## NiAs-type CoSe in P63/mmc
r2SCAN results
spontaneous magnetization: 0.53 T
spin polarization of the density of states at the Fermi level: 6 %

## RbCoRuF6 in P-1
r2SCAN+U results
spontaneous magnetization: 0.083 T